Simulation summary

crystal; space group; system; theory; result
B11 TiCu; -; biaxially strained by +2.4% in the (100) plane; LDA; lowest zone-center optical phonon frequency (negative if imaginary) 190.3 cm^-1
BaYAu2; P4/mmm; -; MS-B86bl; average vF 4.730 10⁵ m/s